According to ωB97M-V//ωB97X-D3(BJ), the gas-phase dissociation VCp2 → VCp + Cp (remark: not checked against measurements) has a BDE at 0 K of 5.13 eV.
At the transition-state theory on RPBE//r²SCAN+rVV10 level, the etch step (*O)3Si(OH) + H3PO4(g) → (*O)2Si(OH)(OPO(OH)2) + *OH (H3PO4 breaking the Si-O back bond) on (101) surface of α-cristobalite SiO$_2$ with a single-silanol density of 4.9 nm⁻² (in-plane cell area of 1.63 nm²) (remark: r2SCAN+rVV10 missed its lab check on barriers) shows a log10 of the forward rate per vacant site (s⁻¹) from the gas at a reactant partial pressure of 1 Torr and 250 °C of -12.0, a log10 of the forward rate per vacant site (s⁻¹) from the gas at a reactant partial pressure of 1 Torr and 600 °C of -7.4, a log₁₀[k(25 °C)/s⁻¹] for reaction from the adsorbed complex of -17.0, a log₁₀[k(250 °C)/s⁻¹] for reaction from the adsorbed complex of -4.5 and a log₁₀[k(600 °C)/s⁻¹] for reaction from the adsorbed complex of 2.2.
At the B2GP-PLYP-D3(BJ)//ωB97X-D3(BJ) level, gaseous C6HF5 (name: pentafluorobenzene) shows an IE_v of 9.89 eV, a first adiabatic ionization energy of 9.52 eV and an EA_adiab of 0.17 eV.
According to r²SCAN-D4//ωB97X-D3(BJ), electron-impact ion-pair formation from gas-phase SFCl giving SF⁺ and Cl⁻ (remark: not checked against measurements) has a thermochemical reaction threshold ΔE(0 K) of 9.31 eV.
According to DFT-r2SCAN, an O atom (bonded to 1 Ga and 3 Zn; 3.23 Å from the defect) at an O vacancy holding one H (charge +1; as H on metal; the missing O was bonded to 2 Ga and 1 Zn; nearest metals Zn at 1.9 Å, Ga at 2.1 Å, Ga at 2.2 Å, Ga at 3.2 Å and Zn at 3.2 Å) in amorphous oxide of Ga and Zn in the atomic ratio 1:1 (remark: not checked against measurements; a learned potential made the glass; without the cell's charged background, about 0.2 eV higher per unit of positive charge; with the core hole its sign may differ) has an initial-state O 1s binding energy relative to the average for oxygen in the defect-free film of 0.07 eV and an initial-state ΔBE(O 1s) vs. the same atom without the defect of 0.01 eV.
At the r²SCAN on r²SCAN+rVV10 geometries level, intact adsorbed trisilylamine on F/a-Al$_2$O$_3$ at 7.2 F atoms nm⁻² (areal coverage of 0.90 per square nanometer) (remark: one small patch, and a learned potential made the glass; the surface is metastable, as it has a lower form) shows an adsorbate-induced vacuum level shift relative to the adsorbate-free surface of -0.99 eV.
At the RPBE//r²SCAN+rVV10 level, the reaction Ga* + 3 F* + C2H6(g) → Ga vacancy + GaF2(C2H5)(g) + HF(g) at a top Ga atom (originally bonded to 5 F) on GaF3(01-12) at its fivefold site (2.01 nm² cell) (remark: r2SCAN+rVV10 missed its lab check on which materials etch) shows a total reaction energy per atom removed of 2.83 eV.
At the rev-vdW-DF2 level, an adlayer of chd on Ru(10-15) (1.69 nm² cell, chd: 1,3-cyclohexadiene) shows a work function Φ at 2.4 nm⁻² of 3.78 eV, a q$_{Bader}$ per adsorbate (average, 2.4 nm⁻²) of -0.35 e, a work function Φ at 3.0 nm⁻² of 3.64 eV and a q$_{Bader}$ per adsorbate (average, 3.0 nm⁻²) of -0.40 e.
At the transition-state theory with Eckart tunneling on ωB97M-V//ωB97X-D3(BJ) level, the gas-phase insertion reaction of SiCl$_2$ with SiCl(CH$_3$)$_3$ giving CH$_3$SiCl(CH$_3$)SiCl$_2$CH$_3$ (remark: this method missed its lab check on rates; may be far slower at low pressure) shows a log10 of the high-pressure-limit rate constant (cm³ molecule⁻¹ s⁻¹) at 100 °C of -31.8, a log10 of the high-pressure-limit rate constant (cm³ molecule⁻¹ s⁻¹) at 200 °C of -28.4, a log10 of the high-pressure-limit rate constant (cm³ molecule⁻¹ s⁻¹) at 300 °C of -26.1 and a log10 of the high-pressure-limit rate constant (cm³ molecule⁻¹ s⁻¹) at 400 °C of -24.5.
At the LAK + Boltzmann transport with a constant relaxation time level, Pt$_3$Ta (Pmmn, no. 59) (after r2SCAN structural relaxation, unit cell with a < c < b) (remark: the same calculation in r2SCAN missed its lab check on Hall coefficients for a constant mean free path; so anisotropic that a polycrystal's value can lie far from the mean) shows a low-field Hall coefficient R$_0$ for H ∥ a at T = 295 K of 7.52 ×10⁻¹⁰ m³/C, an ordinary low-field Hall coefficient R$_H$ for B ∥ b at 295 K (negative for electrons) of 1.67 ×10⁻¹⁰ m³/C, an ordinary part of the weak-field Hall coefficient at 295 K for H//c (R$_H$ < 0 if electron-like) of 2.06 ×10⁻¹⁰ m³/C and an ordinary ⟨R$_H$⟩ (295 K, B → 0, orientation average) of 3.75 ×10⁻¹⁰ m³/C.
According to CCSD(T) with measured sublimation enthalpies, the reaction Ir(CH2CHCHCH2)Cp(g) + 47/2 O3(g) → Ir(s) + 9 CO2(g) + 47/2 O2(g) + 11/2 H2O(g) has an enthalpy of reaction at 298 K of -88.29 eV.
At the RPBE + defect scattering theory level, a Cl interstitial defect (Cl$_{\mathrm{i}}$) in Al$_3$Y (P6$_3$/mmc, no. 194) (remark: not checked against measurements) shows an orientationally averaged specific residual resistivity (dilute limit) of 48.0 μΩ cm per at.%.
According to DFT-r2SCAN, the midpoint of the slip by 1/3[1-100] on (0001) in a random hcp Ru0.833Ta0.167 alloy (without segregation) (remark: not checked against measurements) has a generalised stacking-fault energy (GSFE) of 645 mJ/m².
According to r²SCAN-D4/SMD//B3LYP-D4 with no outer waters, the formation of [Sn(C$_6$H$_5$N$_3$)(OH)(H$_2$O)$_2$]⁺ from [Sn(H$_2$O)$_5$]²⁺ and C$_6$H$_4$N$_3$⁻ with release of 2 H$_2$O in aqueous solution (ligand, in any protonation state: benzotriazole) (remark: the same calculation in ωB97M-V/SMD missed its lab check; the method's mean absolute error on like measurements is 8.8 log units) has a log10 of the stability constant at 25 °C of 11.2.
According to B2GP-PLYP-D3(BJ)//ωB97X-D3(BJ), gaseous c-Si5H10 (name: cyclopentasilane) has an IE_v of 9.31 eV, a first adiabatic ionization energy of 8.71 eV and an EA_adiab of 0.16 eV.
According to r²SCAN-D4//ωB97X-D3(BJ), the gas-phase ion-pair formation e⁻ + SF4Br → SF3Br⁺ + F⁻ + e⁻ (remark: not checked against measurements; a species has a lower, rearranged form; the neutral has a lower form) has a thermochemical reaction threshold ΔE(0 K) of 8.37 eV.